Computed values

Calculations on the gas-phase reaction Ni(EtCp)2 → Ni(EtCp) + EtCp with a collision-limit estimate on PBE0-D3(BJ) with Lindemann falloff (remark: not checked against measurements) yield a log10(k_max / s⁻¹) at 300 °C in 100 Pa N2, with k_max an upper bound on the rate constant of -10.6.

Calculations on the gas-phase reaction CH2CHC(O)CHCHCCH → CHCCHCHCO + CH2CH with a collision-limit estimate on ωB97M(2)//PBE0-D3(BJ) with Lindemann falloff (remark: not checked against measurements) yield a log10(k_max / s⁻¹) at 300 °C in 100 Pa N2, with k_max an upper bound on the rate constant of -13.7.

Calculations on the gas-phase reaction MoCp(CO)2(NO) → MoCp(CO)(NO) + CO with a collision-limit estimate on PBE0-D3(BJ) with Lindemann falloff (remark: not checked against measurements; a ground state's spin is unsure) yield a log10(k_max / s⁻¹) at 300 °C in 100 Pa N2, with k_max an upper bound on the rate constant of -2.7.

With a collision-limit estimate on ωB97M(2)//PBE0-D3(BJ) with Lindemann falloff, we obtain for the gas-phase reaction Al(Me-amd)(C2H5)2 → Al(Me-amd)(C2H5) + C2H5 (Me-amd: N,N'-dimethylacetamidinate) (remark: not checked against measurements) a log10(k_max / s⁻¹) at 300 °C in 100 Pa N2, with k_max an upper bound on the rate constant of -10.6.

Calculations on the gas-phase reaction AlH2(Me-amd) → AlH2(CH3NC(CH3)NCH2) + H (Me-amd: N,N'-dimethylacetamidinate) with a collision-limit estimate on CCSD(T)//PBE0-D3(BJ) with Lindemann falloff (remark: not checked against measurements) yield a log10(k_max / s⁻¹) at 300 °C in 100 Pa N2, with k_max an upper bound on the rate constant of -17.3.

With a collision-limit estimate on ωB97M(2)//PBE0-D3(BJ) with Lindemann falloff, we obtain for the gas-phase reaction SiO → O + Si (remark: not checked against measurements) a log10(k_max / s⁻¹) at 300 °C in 100 Pa N2, with k_max an upper bound on the rate constant of -65.3.

Calculations on the gas-phase reaction POF3 → PF2O + F with a collision-limit estimate on CCSD(T)//PBE0-D3(BJ) with Lindemann falloff (remark: not checked against measurements) yield a log10(k_max / s⁻¹) at 300 °C in 100 Pa N2, with k_max an upper bound on the rate constant of -37.3.

With a collision-limit estimate on r²SCAN-D4//PBE0-D3(BJ) with Lindemann falloff, we obtain for the gas-phase reaction AlH2F → AlH2 + F (remark: not checked against measurements) a log10(k_max / s⁻¹) at 300 °C in 100 Pa N2, with k_max an upper bound on the rate constant of -45.5.

Calculations on the gas-phase reaction Ir(acac)(CO)2 → Ir(CO)2 + acac (acac: acetylacetonate) with a collision-limit estimate on ωB97M-V//PBE0-D3(BJ) with Lindemann falloff (remark: not checked against measurements; spin-orbit coupling is treated only roughly) yield a log10(k_max / s⁻¹) at 300 °C in 100 Pa N2, with k_max an upper bound on the rate constant of -17.4.

With a collision-limit estimate on CCSD(T)//PBE0-D3(BJ) with Lindemann falloff, we obtain for the gas-phase reaction RuOF2 → RuF2 + O (remark: not checked against measurements; a ground state's spin is unsure; spin-orbit coupling is treated only roughly; the products need a change of spin) a log10(k_max / s⁻¹) at 300 °C in 100 Pa N2, with k_max an upper bound on the rate constant of -24.0.

Calculations on the gas-phase reaction Sc(Me-amd)Cp2 → ScCp2 + Me-amd (Me-amd: N,N'-dimethylacetamidinate) with a collision-limit estimate on r²SCAN-D4//PBE0-D3(BJ) with Lindemann falloff (remark: not checked against measurements) yield a log10(k_max / s⁻¹) at 300 °C in 100 Pa N2, with k_max an upper bound on the rate constant of -17.7.

Calculations on the gas-phase reaction AlH(CH3)I → AlH(CH3) + I with a collision-limit estimate on ωB97M(2)//PBE0-D3(BJ) with Lindemann falloff (remark: not checked against measurements) yield a log10(k_max / s⁻¹) at 300 °C in 100 Pa N2, with k_max an upper bound on the rate constant of -17.0.

Calculations on the gas-phase reaction CH2CHC(O)CHCHCCH → CH2CHCO + CHCHCCH with a collision-limit estimate on r²SCAN-D4//PBE0-D3(BJ) with Lindemann falloff (remark: not checked against measurements) yield a log10(k_max / s⁻¹) at 300 °C in 100 Pa N2, with k_max an upper bound on the rate constant of -13.0.

Calculations on the gas-phase reaction W(C6H6)2 → W(cyclo[CCHCHCHCHCH])(C6H6) + H with a collision-limit estimate on ωB97M(2)//PBE0-D3(BJ) with Lindemann falloff (remark: not checked against measurements) yield a log10(k_max / s⁻¹) at 300 °C in 100 Pa N2, with k_max an upper bound on the rate constant of -19.6.

With a collision-limit estimate on ωB97M(2)//PBE0-D3(BJ) with Lindemann falloff, we obtain for the gas-phase reaction Al(CH3CH(CH2)CH3)2(CH3) → Al(CH3CH(CH2)CH3)(CH3CHCH2)(CH3) + CH3 (remark: not checked against measurements) a log10(k_max / s⁻¹) at 300 °C in 100 Pa N2, with k_max an upper bound on the rate constant of -10.8.

Calculations on the gas-phase reaction BHBr2 → BHBr + Br with a collision-limit estimate on PBE0-D3(BJ) with Lindemann falloff (remark: not checked against measurements) yield a log10(k_max / s⁻¹) at 300 °C in 100 Pa N2, with k_max an upper bound on the rate constant of -26.0.

With transition-state theory on CCSD(T)//PBE0-D3(BJ) with Lindemann falloff, we obtain for the gas-phase reaction Nb((CH3)3CN)(N(CH3)2)3 → Nb((CH3)3CN)(CH3NCH2)(N(CH3)2) + HN(CH3)2 (remark: the same calculation in ωB97M-V missed its lab check on main-group rates; the saddle lies below the separated products) a log10(k_max / s⁻¹) at 300 °C in 100 Pa N2, with k_max an upper bound on the rate constant of -2.1.

Calculations on the gas-phase reaction cyclo[C(CHCH3)CHCHCHCH] → cyclo[C(CHCH2)CHCHCHCH] + H with a collision-limit estimate on r²SCAN-D4//PBE0-D3(BJ) with Lindemann falloff (remark: not checked against measurements) yield a log10(k_max / s⁻¹) at 300 °C in 100 Pa N2, with k_max an upper bound on the rate constant of -11.9.

With a collision-limit estimate on CCSD(T)//PBE0-D3(BJ) with Lindemann falloff, we obtain for the gas-phase reaction CH2CHNCH2 → CH2CH + CH2N (remark: not checked against measurements) a log10(k_max / s⁻¹) at 300 °C in 100 Pa N2, with k_max an upper bound on the rate constant of -14.4.

With a collision-limit estimate on r²SCAN-D4//PBE0-D3(BJ) with Lindemann falloff, we obtain for the gas-phase reaction Ru2Cl4(CO)6 → Ru2Cl4(CO)5 + CO (remark: not checked against measurements) a log10(k_max / s⁻¹) at 300 °C in 100 Pa N2, with k_max an upper bound on the rate constant of 6.8.

With a collision-limit estimate on ωB97M-V//PBE0-D3(BJ) with Lindemann falloff, we obtain for the gas-phase reaction CH3C(NH)NH2 → CH2C(NH)NH2 + H (remark: not checked against measurements) a log10(k_max / s⁻¹) at 300 °C in 100 Pa N2, with k_max an upper bound on the rate constant of -19.9.

Calculations on the gas-phase reaction CH3CH(CH3)NC(CH3)NC(CH3)CH3 → CH3CHNC(CH3)NC(CH3)CH3 + CH3 with a collision-limit estimate on PBE0-D3(BJ) with Lindemann falloff (remark: not checked against measurements) yield a log10(k_max / s⁻¹) at 300 °C in 100 Pa N2, with k_max an upper bound on the rate constant of -7.4.

Calculations on the gas-phase reaction Ir(MeCp)(chd) → Ir(cyclo[CH2CHCHCHCHCH])(MeCp) + H (chd: 1,3-cyclohexadiene) with a collision-limit estimate on r²SCAN-D4//PBE0-D3(BJ) with Lindemann falloff (remark: not checked against measurements) yield a log10(k_max / s⁻¹) at 300 °C in 100 Pa N2, with k_max an upper bound on the rate constant of -14.8.

With a collision-limit estimate on ωB97M(2)//PBE0-D3(BJ) with Lindemann falloff, we obtain for the gas-phase reaction Al(CH3)2Cl → Al(CH3)Cl + CH3 (remark: not checked against measurements) a log10(k_max / s⁻¹) at 300 °C in 100 Pa N2, with k_max an upper bound on the rate constant of -14.4.

Calculations on the gas-phase reaction NbI3 → NbI2 + I with a collision-limit estimate on ωB97M(2)//PBE0-D3(BJ) with Lindemann falloff (remark: not checked against measurements) yield a log10(k_max / s⁻¹) at 300 °C in 100 Pa N2, with k_max an upper bound on the rate constant of -12.6.

With a collision-limit estimate on ωB97M-V//PBE0-D3(BJ) with Lindemann falloff, we obtain for the gas-phase reaction AlH2(hfac) → AlH(hfac) + H (hfac: hexafluoroacetylacetonate) (remark: not checked against measurements) a log10(k_max / s⁻¹) at 300 °C in 100 Pa N2, with k_max an upper bound on the rate constant of -8.2.

With a collision-limit estimate on ωB97M-V//PBE0-D3(BJ) with Lindemann falloff, we obtain for the gas-phase reaction RhF5 → RhF4 + F (remark: not checked against measurements) a log10(k_max / s⁻¹) at 300 °C in 100 Pa N2, with k_max an upper bound on the rate constant of 1.7.

Calculations on the gas-phase reaction RuCl3 → RuCl2 + Cl with a collision-limit estimate on PBE0-D3(BJ) with Lindemann falloff (remark: not checked against measurements; spin-orbit coupling is treated only roughly) yield a log10(k_max / s⁻¹) at 300 °C in 100 Pa N2, with k_max an upper bound on the rate constant of -9.2.

With a collision-limit estimate on PBE0-D3(BJ) with Lindemann falloff, we obtain for the gas-phase reaction MoOF3 → MoOF2 + F (remark: not checked against measurements) a log10(k_max / s⁻¹) at 300 °C in 100 Pa N2, with k_max an upper bound on the rate constant of -24.1.

Calculations on the gas-phase reaction Rh(CH2CHCHCH2)Cp → Rh(CH2CHCHCH2) + Cp with a collision-limit estimate on r²SCAN-D4//PBE0-D3(BJ) with Lindemann falloff (remark: not checked against measurements) yield a log10(k_max / s⁻¹) at 300 °C in 100 Pa N2, with k_max an upper bound on the rate constant of -18.2.

With a collision-limit estimate on ωB97M-V//PBE0-D3(BJ) with Lindemann falloff, we obtain for the gas-phase reaction AlH2(EtCp) → AlH(EtCp) + H (remark: not checked against measurements) a log10(k_max / s⁻¹) at 300 °C in 100 Pa N2, with k_max an upper bound on the rate constant of -14.5.

With transition-state theory on CCSD(T)//PBE0-D3(BJ) with Lindemann falloff, we obtain for the gas-phase reaction Pt(CH2CHCH2)2 → PtH(CH2CHCH2) + CH2CCH2 (remark: the same calculation in ωB97M-V missed its lab check on main-group rates; the saddle lies below the separated products; a bond opens before this saddle, over an unknown barrier) a log10(k_max / s⁻¹) at 300 °C in 100 Pa N2, with k_max an upper bound on the rate constant of -4.7.